formula; case; theory; remark; segregation energy from the same sort of site in bulk MoSi2 (negative if bound) (most stable site) [eV]
Si-site P in the (112)[1-10] symmetric tilt GB of MoSi2 (C11b); 1.22 at/nm² of solute; RPBE; not checked against measurements; -0.73